- electron-induced dipolar dissociation (DD) of an isolated Au(N2) molecule into [N2]⁺ and Au⁻: B2GP-PLYP-D3(BJ)//ωB97X-D3(BJ) (remark: not checked against measurements) E_th (thermochemical, 0 K) 13.47 eV
- gas-phase dissociative electron attachment e⁻ + CH2=CHCN → C2H3⁻ + CN, parent molecule: acrylonitrile: PBE0-D3(BJ)//ωB97X-D3(BJ) (remark: not checked against measurements) E_th (thermochemical, 0 K) 5.27 eV
- free-standing (101) slab of tetragonal (P42/nmc) ZrO2 with 8 cation layers, indices in the a, b, c = 3.6, 3.6, 5.2 Å setting, adsorbate-free: r2SCAN+rVV10 (remark: not checked against measurements) surface energy per unit area (mean of both faces) 1.5 J/m², ΔE_tot w.r.t. the bulk P21/c phase 320.3 meV per cation, bulk energy of the parent phase with respect to monoclinic P21/c bulk 60.9 meV per cation, magnitude of the vacuum-level step across the film 0.00 eV
- an In vacancy with added 2 H near the interface of amorphous Al2O3 on amorphous In3GaZn2O8, 2.3 Å into the amorphous In3GaZn2O8 from interface 1: HSE (remark: one site in one model) spin-only total magnetic moment of the supercell, charge state +1 0.00 μB
- Ti2CN (I41/amd), neutral Ti vacancy, an ordered alloy: r²SCAN (remark: not checked against measurements) E_f (bulk Ti reference) 5.65 eV
- clean C54-TiSi2(001), surface Si atom (bonded to 2 Si and 3 Ti, and to N of the adsorbate; 0.1 Å above the adsorbate-free surface's top heavy atom) beside intact adsorbed NH2, surface coverage 0.64 nm⁻²: RPBE ΔSCF on r2SCAN+rVV10 geometries (remark: its lab check passed, but had no case like this; the thin slab distorts; the surface is metastable, as it has a lower form) binding energy of the Si 2p3/2 photoemission line (zero at the Fermi level, calibrated using one measured line) 99.80 eV, binding energy offset of the silicon 2p3/2 photoemission peak from the substrate's own peak 0.73 eV
- Hf(NEtMe)4 adsorbed on bare Mo(110), undissociated, 0.65 molecules/nm²: r2SCAN+rVV10 Bader charge on the adsorbate (net, positive for electron loss) -0.41 e, ΔWF on adsorption -1.55 eV
- polar orthorhombic (Pca21) HfO2 with Sc on 6.25% of the cation sites and compensating vacancies on 1.56% of the O sites, stress-free, one quasi-random Hf30Sc2O63 cell, uniform polarization reversal through the tetragonal structure: HSE06 on r2SCAN+rVV10 geometries calculated E_g (at the transition state) 5.7 eV
- hydrogenated amorphous SiCN with 39 atomic percent hydrogen (simulated as Si36N22C28H54), reaction Si-CH3 + NH3 → Si-NH2 + CH4 of one molecule with one Si-CH3 bond, one typical bond, r = 1.87 Å, θ(Si–C–X) = 107°/111°/115°, nearest neighbors of attacked Si: 2 N and 2 C, of leaving C: 3 H and 1 Si: r2SCAN+rVV10 (remark: this method missed its lab check on reaction energies; the glass is a bond-switching model) overall reaction energy from the separated molecule and glass to the reacted glass and gaseous by-product (negative if exothermic) -0.73 eV
- clean Si(001)-(2×1), reaction SiH3CH3(g) → SiH2CH3* + H* (dissociative adsorption) at neighbouring atoms of two dimers in one row (bare Ge and bare Ge), 2.36 nm² slab cell: rev-vdW-DF2//r2SCAN+rVV10 (remark: r2SCAN+rVV10 missed its lab check on barriers; a state with two lone dangling bonds may have a lower, spin-polarized form) activation barrier from the adsorbed state 0.61 eV, TS energy vs. separated reactants 0.17 eV, ΔE‡_rev 1.32 eV, overall reaction barrier, maximum energy rise from any state to a subsequent state 0.61 eV
- SiMe3(NHSiMe3) adsorbed on amorphous Si2N2O with 1.7 NH2, 3.4 OH and 3.4 NH per nm², undissociated, 0.85 molecules/nm²: ωB97M-V//r2SCAN+rVV10 (remark: not checked against measurements; one small patch, and a learned potential made the glass; the surface is metastable, as it has a lower form) binding energy to the surface (negative if bound) -0.92 eV
- monoclinic HfO2(001) between Ti3AlC(001) electrodes, Hf atom (bonded to 5 O at 2.02 to 2.33 Å and 1 Al at 2.99 Å; 2.6 Å into the monoclinic HfO2(001) from the electrode's outer plane) in a stack: r²SCAN (remark: one small model of the interface; the stack's own moments are left out) q_Bader(Hf) in the ground state 2.35 e, screening charge (electrons gained) on the core-hole atom in bands within roughly 1 eV of E_F 0.58
- an isolated pair of neutral Cu and Mo atoms, lowest electronic state found, classical scattering by the repulsive part of the potential, Cu striking Mo at rest, by laboratory energy: scalar-relativistic r2SCAN (remark: not checked against measurements) nuclear stopping cross section per target atom at a projectile energy of 166 eV 310 eV Å², nuclear stopping cross section per target atom at a projectile energy of 499 eV 587 eV Å², nuclear stopping cross section per target atom at a projectile energy of 1662 eV 1100 eV Å², nuclear stopping cross section per target atom at a projectile energy of 4987 eV 1790 eV Å²
- otherwise hydrogen-covered (000-1) face of 4H-SiC with bilayer steps, reaction C2H2(g) → C2H2* (addition to dangling bonds; one C atom bonds to each site) at two neighbouring atoms of a step's edge (bare Si and bare Si), 2.62 nm² slab cell: transition-state theory on rev-vdW-DF2//r2SCAN+rVV10 (remark: r2SCAN+rVV10 missed its lab check on barriers; a spin crossing wasn't calculated; a structure isn't fully relaxed; its electronic state is in doubt) base-10 logarithm of the per-site rate (s⁻¹, per free site) of barrier crossing from the gas at 1 Torr and 1100 °C 4.6, base-10 logarithm of the per-site rate (s⁻¹, per free site) of barrier crossing from the gas at 1 Torr and 1350 °C 4.6, base-10 logarithm of the per-site rate (s⁻¹, per free site) of barrier crossing from the gas at 1 Torr and 1600 °C 4.6
- KPb2 (P63/mmc), r2SCAN structure: r2SCAN + Boltzmann transport with a constant mean free path (remark: not checked against measurements) transverse orbital magnetoresistance Δρ/ρ at Bλ = 100 T nm (averaged over three axes) 2.4 %, transverse orbital magnetoresistance Δρ/ρ at Bλ = 1000 T nm (averaged over three axes) 58 %, longitudinal orbital magnetoresistance Δρ/ρ at Bℓ = 100 T nm, averaged over three axes 0.72 %, longitudinal orbital magnetoresistance Δρ/ρ at Bℓ = 1000 T nm, averaged over three axes 14 %
- vacancy–substitutional complex V_S–Ru_W in a freestanding 2H-WS2 sheet: HSE (remark: such sites, shapes and spins missed their lab check) spin magnetic moment per supercell, charge state -1 1 μB, nearest-neighbor Ru–S distance in charge state -1 2.30 Å, Ru Bader charge, charge state -1 0.42 e
- CH3C(CH)O(a) → CH3C(C)O(a) + H(a) on the Co(0001) facet: optB88-vdW//rev-vdW-DF2 (remark: not checked against measurements) reaction energy at infinite separation of the adsorbed species 0.15 eV
- zinc-blende indium antimonide (F-43m), chlorine interstitial defect (Cl(i)): HSE (remark: a lower state may be missing; this method missed its lab check) highest thermodynamically stable charge state 1 e, lowest stable defect charge state 0.00 e
- amorphous InGaZnO4 of low density (5.24 g/cm³), In atom (with a share of the trapped electrons; neighbours O at 2.15, 2.16, 2.21, 2.34 and 2.50 Å; nearest metal In at 3.04 Å; 3.4 Å from the defect) at an O vacancy holding one H (charge -1; as H on metal; the missing O was bonded to 1 In, 1 Ga and 1 Zn; nearest metals Ga at 1.8 Å, Zn at 2.1 Å, In at 2.3 Å, Zn at 2.9 Å and Zn at 3.2 Å): HSE06 ΔSCF on r2SCAN geometries (remark: not checked against measurements; a learned potential made the glass; it may ionize in a larger cell; metals trap two of the electrons, and in HSE06 such forms are almost never as stable as charge +1; without the cell's charged background, about 0.2 eV higher per unit of positive charge) In 3d chemical shift in binding energy, referenced to the average of all In sites in the defect-free film -0.59 eV
- a parallel bilayer of WSe2 sliding from AbA BcB to AbA CaC stacking, at -1% biaxial strain, sites lettered from the bottom, anions in capitals: DFT-LDA (remark: not checked against measurements) lattice constant (fixed at the monolayer value under this strain) 3.220 Å, change in electrostatic potential difference across the slab (vacuum above minus vacuum below) 123.1 mV, half the magnitude of the change in 2D out-of-plane polarization on switching 0.545 pC/m, sliding energy barrier 17.64 meV per unit cell, area-normalised energy barrier to interlayer sliding 1.965 meV/Å², interlayer shear strength 541 MPa
- methyl-terminated OSG (SiCOH) with Me/Si ≈ 0.67 (Si27C18O45H54 cell), one NO molecule, at one supercell's bottleneck, with a closest O–H contact of 2.47 Å and its centre 1.58 Å from the nearest atom of the empty host: r2SCAN+rVV10 (remark: not checked against measurements; the glass is a bond-switching model; the search can miss sites where the gas takes an electron or reacts) energy barrier for permeation from the gas phase to the highest saddle point on the most favourable path through the glass 0.08 eV, overall diffusion barrier along the optimal minimum-energy path (MEP) through the glass, referenced to the lowest-energy site 0.41 eV, permeation-barrier zero-point correction ΔE_ZPE 0.03 eV
- O(ads) on Ir(211): optB88-vdW//rev-vdW-DF2 (remark: the same calculation in rev-vdW-DF2 missed its lab check) formation energy relative to H2O(g) and H2(g) -0.26 eV
- W(C6H6)* dissociation to W* + C6H6* over the Si-terminated tetragonal WSi2(112) slab: r2SCAN+rVV10//rev-vdW-DF2 (remark: the same calculation in rev-vdW-DF2 missed its lab check; only an estimate, as no saddle converged) energy barrier for the surface reaction from the adsorbed initial state 2.57 eV
- amorphous In-Ga-Zn oxide (In:Ga:Zn = 2:1:1), O atom (bonded to 2 In and 1 Ga; 3.74 Å from the defect) at an O vacancy (charge 0; the missing O was bonded to 4 In; nearest metals In at 1.7 Å, In at 1.9 Å, In at 2.4 Å, In at 2.7 Å and In at 3.6 Å): HSE06 on r2SCAN geometries (remark: such values missed their lab check; a learned potential made the glass) NQCC C_Q for ¹⁷O 4.05 MHz
- dissociation of adsorbed C2H5 to adsorbed CH3 and CH2 on TiN(100): non-spin-polarized r2SCAN+rVV10//rev-vdW-DF2 (remark: the same calculation in rev-vdW-DF2 missed its lab check; these minima needn't be the lowest) forward activation energy from the local minimum immediately preceding the transition state 1.483 eV, reverse activation energy relative to the adjacent product-side local minimum 0.792 eV
- Zn substituting for Ni at the Σ3 (112)[1-10] symmetric tilt grain boundary in CsCl-type NiAl, 4.98 solute atoms per nm²: PBEsol + Landauer transport (remark: the same calculation in r2SCAN missed its lab check on pure metals' clean boundaries; may not be converged) RA_doped − RA_clean 0.089 fΩ m², specific resistance 0.369 fΩ m², electron reflection coefficient R (mean) 28.0 %, ballistic Landauer conductance per unit area 0.7571 ×10¹⁵ S/m²
- SiH2(NHtBu)2 adsorbed on α-quartz SiO2(0001) with 9.7 geminal silanols per nm², undissociated, 0.70 molecules/nm²: r2SCAN+rVV10 adsorption-induced deformation energy of the surface 0.38 eV, adsorbate preparation energy 0.17 eV, interaction term of the adsorption energy, with adsorbate and surface in their deformed geometries -1.43 eV, change in nonlocal dispersion energy on adsorption -0.49 eV
- diamond cubic silicon (Fd-3m), germanium-cobalt pair (Ge(Si)–Co(i)), charge +1, spin 1, about C2v symmetry, nucleus: Si with 3 Si at 2.35 to 2.39 Å, 1 Ge at 2.43 Å and 1 Co at 2.44 Å, 2.44 Å from the atom with the most spin, mean of 2 alike: PBEsol on HSE06 geometries (remark: the isotropic part lacks core polarization) Si-29 contact hyperfine constant -4.30 MHz, axial spin-dipolar term b of the ²⁹Si A-tensor (A∥ = a_iso + 2b) 2.05 MHz
- Ru(0001), with a quarter layer of O in hcp hollows (2×2), surface Ru atom (bonded to O and 9 Ru, and to O of the adsorbate; 1.1 Å below the adsorbate-free surface's top heavy atom; one of 4 alike) beside reacted O3 (split into O (on Ru) and O2 (on Ru)), coverage 0.99 per nm²: r2SCAN ΔSCF on r2SCAN+rVV10 geometries (remark: other products may be lower) binding energy of the Ru 3d5/2 photoemission line (zero at the Fermi level, calibrated using one measured line) 280.30 eV, binding energy offset of the ruthenium 3d5/2 photoemission peak from the substrate's own peak 0.30 eV, initial-state contribution to the substrate-referenced ruthenium 3d5/2 binding-energy shift 0.34 eV, ΔBE_final(Ru 3d5/2) vs. substrate peak -0.04 eV
- gaseous CF3CH2CH2: ωB97M-V//ωB97X-D3(BJ) (remark: not checked against measurements) adiabatic ionisation potential (AIP) 8.67 eV
- clean RuAl(110), surface Ru atom (bonded to 6 Al and 4 Ru, and to I of the adsorbate; 0.1 Å above the adsorbate-free surface's top heavy atom; one of 2 alike) beside intact adsorbed HI, surface coverage 1.00 nm⁻²: r2SCAN on r2SCAN+rVV10 geometries (remark: at best metastable, as a reacted form is lower) ground-state q_Bader(Ru) -1.70 e, Bader charge of Ru with the core hole (hole charge included) -1.53 e
- reaction Rh(MeCp)(chd)* → Rh(cyclo[C(CH2)CHCHCHCH])(chd)* + H* on Rh(211), chd: 1,3-cyclohexadiene: harmonic transition-state theory on RPBE//rev-vdW-DF2 (remark: a bond is so stretched that an adsorbate may be little more than its pieces) log10 of the site-normalized backward rate constant in s⁻¹ at unit coverages, 300 °C -5.6